Calculated properties

InGa4P4As in R3m, (11-20) surface, 7.9 Å film
functional: PET-OMat-S+D3(BJ) (machine-learned potential)
surface energy σ: 0.88 J m⁻²

InSbO3(11-20) surface in R3m, 11.9 Å thick layer
functional: LDA
remark: doubtful: it includes the strain energy of another functional's geometry
surface energy σ: 0.98 J m⁻²

Ag3AuSe2(10-10) surface in R32, 4.2 Å thick layer
functional: GGA-PBEsol
mean nearest-neighbour distance: 2.548 Å
separation of the film's two opposite outermost atomic planes: 2.917 Å
shortest interatomic distance d_min: 2.405 Å

PdZn5, (010)-oriented film, ~12 Å thick, outermost Zn replaced by In
functional: GGA-PBEsol
work function Φ: 3.78 eV

Cd2SeS in P3m1
functional: r²SCAN
V/N: 27.2 A^3/atom

BaSr3S4(110) surface in P4/mmm, 12.2 Å thick layer
functional: GGA-PBEsol
electron affinity χ: 2.20 eV

Sr4Po3S in Pm-3m
functional: r²SCAN
ΔHf: -1.85 eV atom⁻¹

CdZnS2 in I-42d
functional: LDA
V/N: 20.9 A^3/atom

Sc3RuPt2 in P4/mmm, neutral scandium vacancy (V_Sc) (14-fold site), 24-atom supercell, referenced to the pure elements
functional: HSE
remark: doubtful: it includes the strain energy of another functional's geometry
formation energy: 4.06 eV

TiSi4TaC6 in P3m1, neutral titanium vacancy (V_Ti), 48-atom supercell
functional: r²SCAN
mean outward relaxation of the nearest neighbours around the defect: 0.081 Å
greatest distance moved by any host atom: 0.152 Å

ZrNb4Mn5 in P4/mmm
functional: r²SCAN
C33: 421.9 GPa
C44: 70.94 GPa
Poisson's ratio νH in the Hill approximation: 0.300
longitudinal sound velocity vl (polycrystalline): 6.412 km/s
isotropic aggregate VS: 3.429 km/s
Debye characteristic temperature from elastic data: 467.2 K

Cr2MoVN4 in P-6m2
functional: HSE
D(E) averaged from about 0.2 eV below to about 0.2 eV above EF: 0.336 states/eV per atom

YRh4CuGa2 in P4/mmm, neutral yttrium vacancy (V_Y), 32-atom supercell, referenced to the pure elements
functional: PET-OMat-S (machine-learned potential)
formation energy: 3.46 eV

Ra2FeTaO6 in Fm-3m, neutral iron vacancy (V_Fe), 40-atom supercell
functional: r2SCAN+rVV10
remark: not the ground state; doubtful: the moment doesn't fit the electron count, so bands are partly filled on this k-mesh
net spin magnetization integrated over the cell: 14.29 μB
maximum local spin moment: 3.807 μB

MgLa2HfO6(11-20) surface in R-3, 8.6 Å thick layer
functional: vdW-DF-C09
electron affinity χ: 1.94 eV

HfZrTi6Mn4 in I4/mmm
functional: HISS
V/N: 15.4 A^3/atom